{"formula": "trigonal AlBNP", "sg": "P3m1, #156", "xc": "DFT (PBE)", "volume [Å³/atom]": 11.6}
{"formula": "trigonal Zr2SSe2Te", "sg": "P3m1, #156", "xc": "PBE+D3(BJ)", "density of states within about 0.4 eV of the Fermi level [states/eV per atom]": 0.467}
{"formula": "Fe2PtNi", "sg": "Pmmm", "case": "+1.6% biaxial strain in the (010) plane", "xc": "DFT (PBEsol)", "lattice constant a [Å]": 2.651, "lattice constant b [Å]": 3.554, "lattice constant c [Å]": 5.230, "density [g/cm³]": 12.32, "mean distance to the nearest neighbour [Å]": 2.497, "shortest distance from Pt to its first shell of neighbours [Å]": 2.615}
{"formula": "CdNiO2", "sg": "Pmmm", "xc": "LAK", "volume [Å³/atom]": 11.8}
{"formula": "hexagonal ZnCo6P4 (zinc cobalt phosphide)", "sg": "P-6m2, #187", "xc": "DFT (r2SCAN)", "formation energy [eV/atom]": -0.43}
{"formula": "tetragonal GaBAs2", "sg": "P-4m2, #115", "xc": "DFT (PBE)", "lowest optical phonon at the zone centre (negative if imaginary) [cm⁻¹]": 110.6}
{"formula": "Cu3Au-type Pt3Ni", "xc": "SevenNet-0 (machine-learned potential)", "shear modulus (Hill average) [GPa]": 65.68, "Young's modulus (Hill average) [GPa]": 180.7, "elastic constant C11 [GPa]": 287.3, "elastic constant C12 [GPa]": 218.2, "elastic constant C44 [GPa]": 100.9, "Poisson's ratio (Hill average)": 0.375}
{"formula": "tetragonal Au-Ag-Cu compound Au3Ag2Cu7", "sg": "P-4m2, #115", "xc": "PET-OMat-S (machine-learned potential)", "formation energy [eV/atom]": -0.01}